HSE predicts that a neutral S-on-Se antisite (site 2 of 2) in monoclinic Ge6S3Se2Te (Cm) (36-atom cell, from the pure elements) (remark: doubtful: it includes the strain energy of another functional's geometry) has a defect formation energy of -0.05 eV.
r2SCAN+D3(BJ)-ATM gives a neutral In vacancy (site 4 of 8) in In8Te3Se4S (P3m1) (48-atom cell, from the pure elements) a defect formation energy of 3.14 eV.